{"formula": "amorphous Si16.2La13.5Al8.9O52.9N8.6", "xc": "r²SCAN", "remark": "a learned potential made the glass", "computed gap with tail states [eV]": 3.443}